amorphous Ga-Zn mixed oxide with a molar Ga-to-Zn ratio of 1:2, Zn atom (bonded to 4 O; 3.32 Å from the defect) at an O vacancy (charge +2; the missing O was bonded to 1 Ga and 3 Zn; nearest metals Ga at 2.1 Å, Zn at 2.4 Å, Zn at 2.4 Å, Zn at 2.6 Å and Zn at 3.3 Å) by HSE06 on r²SCAN geometries (remark: such values missed their lab check; a learned potential made the glass; includes a lasting rearrangement of the glass) -> nuclear quadrupole coupling constant C_Q of ⁶⁷Zn -23.4 MHz
amorphous In-Zn mixed oxide with a molar In-to-Zn ratio of 1:2, Zn atom (bonded to 4 O; 3.68 Å from the defect) at an O vacancy holding two H (charge 0; as two H on metals; the missing O was bonded to 2 In and 1 Zn; nearest metals Zn at 1.8 Å, In at 1.9 Å, In at 2.4 Å, In at 3.1 Å and Zn at 3.6 Å) by LAK on r²SCAN geometries (remark: such values missed their lab check; a learned potential made the glass) -> nuclear quadrupole coupling constant C_Q of ⁶⁷Zn 19.5 MHz
amorphous In-Zn oxide (In:Zn = 1:5), Zn atom (bonded to 4 O; 3.92 Å from the defect) at an O vacancy (charge +2; the missing O was bonded to 1 In and 3 Zn; nearest metals Zn at 2.2 Å, In at 2.3 Å, Zn at 2.3 Å, Zn at 2.5 Å and Zn at 3.3 Å) by r2SCAN meta-GGA (remark: such values missed their lab check; a learned potential made the glass) -> nuclear quadrupole coupling constant C_Q of ⁶⁷Zn -10.5 MHz, asymmetry parameter of the nuclear quadrupole interaction 0.63
amorphous Ga-Zn mixed oxide with a molar Ga-to-Zn ratio of 1:1, Zn atom (bonded to 3 O and 1 H; to 4 O without the defect; 1.78 Å from the defect) at an O vacancy holding one H (charge +1; as H on metal; the missing O was bonded to 2 Ga and 1 Zn; nearest metals Zn at 1.9 Å, Ga at 2.0 Å, Ga at 3.1 Å, Zn at 3.3 Å and Zn at 3.5 Å) by r2SCAN meta-GGA (remark: such values missed their lab check; a learned potential made the glass) -> nuclear quadrupole coupling constant C_Q of ⁶⁷Zn 16.9 MHz, asymmetry parameter of the nuclear quadrupole interaction 0.87
amorphous In-Zn mixed oxide with a molar In-to-Zn ratio of 1:3, Zn atom (bonded to 4 O; 3.91 Å from the defect) at an O vacancy holding one H (charge +1; as H on metal; the missing O was bonded to 1 In and 3 Zn; nearest metals In at 1.8 Å, Zn at 2.1 Å, Zn at 2.2 Å, Zn at 2.2 Å and In at 3.3 Å) by HSE06 on r²SCAN geometries (remark: such values missed their lab check; a learned potential made the glass) -> nuclear quadrupole coupling constant C_Q of ⁶⁷Zn 16.6 MHz